RuRe$_{3}$ [P2$_{1}$/m]
functional: r2SCAN+rVV10
remark: doubtful: it includes the strain energy of another functional's geometry
formation energy per atom: 0.06 eV/atom

FeB$_{2}$ [Pmmn]
functional: SevenNet-l3i5 (machine-learned potential)
remark: doubtful: it relaxed to a cell whose proportions differ from the given one's by over 8%
formation energy per atom: -0.32 eV/atom

Cu2SnBi [P3m1]
functional: optB88-vdW
remark: doubtful: it includes the strain energy of another functional's geometry
formation energy per atom: 0.17 eV/atom

In$_{2}$Ga$_{2}$PAs$_{3}$ [F-43m]
functional: PBEsol
formation energy per atom: -0.23 eV/atom

CaCu5As4 [P-3m1]
functional: BLYP
formation energy per atom: -0.07 eV/atom

Zr4MoN3 [P63/mmc]
functional: mBEEF
formation energy per atom: -1.28 eV/atom

Zr5TaSi4 [P4/m]
functional: BEEF-vdW
remark: doubtful: it includes the strain energy of another functional's geometry
formation energy per atom: -0.85 eV/atom

NbTiMoTe$_{6}$ [P3m1]
functional: rVV10
formation energy per atom: -0.36 eV/atom

InSiS$_{3}$ [P-31m]
functional: rev-vdW-DF2
formation energy per atom: -0.69 eV/atom

LuAgTeSe [P2/m]
functional: PBEsol
formation energy per atom: -0.96 eV/atom

SrAlB$_{2}$O$_{6}$ [R-3]
functional: MACE-MPA-0 (machine-learned potential)
formation energy per atom: -2.75 eV/atom

Ti$_{3}$NbSe$_{8}$ [P-6m2]
functional: r2SCAN
remark: doubtful: it includes the strain energy of another functional's geometry
formation energy per atom: -1.12 eV/atom

Tl2TeCl4Br2 [I4/mmm]
functional: PET-OMAD-S (machine-learned potential)
formation energy per atom: -0.78 eV/atom

Cu$_{2}$PbTe$_{3}$ [Imm2]
functional: r2SCAN+SOC
remark: doubtful: it includes the strain energy of another functional's geometry
formation energy per atom: -0.13 eV/atom

Rh5MgAl4 [P4/mmm]
functional: r2SCAN
formation energy per atom: -1.08 eV/atom

CdSb2S4 [R-3m]
functional: r2SCAN+D3(BJ)
formation energy per atom: -0.44 eV/atom

Cu6BiSn [P-6m2]
functional: PBEsol
formation energy per atom: 0.09 eV/atom

Ti$_{3}$MoSe$_{8}$ [P-3m1]
functional: BEEF-vdW
remark: doubtful: it includes the strain energy of another functional's geometry
formation energy per atom: -0.90 eV/atom

Rb$_{2}$TiClBr$_{5}$ [I4mm]
functional: vdW-DF
formation energy per atom: -1.94 eV/atom

Sr$_{2}$Au$_{6}$Ge [Fm-3m]
functional: PET-MAD-S 1.6 (machine-learned potential)
formation energy per atom: -0.54 eV/atom

LuCo [Cmcm]
functional: PBEsol
formation energy per atom: -0.25 eV/atom

Ti$_{4}$MoN$_{5}$ [I4/mmm]
functional: MACE-MPA-0 (machine-learned potential)
formation energy per atom: -1.47 eV/atom

CsNbN2 [Fd-3m]
functional: PBEsol
formation energy per atom: -0.89 eV/atom

Sb$_{4}$Te$_{3}$ [R-3m]
functional: MACE-MPA-0 (machine-learned potential)
formation energy per atom: -0.10 eV/atom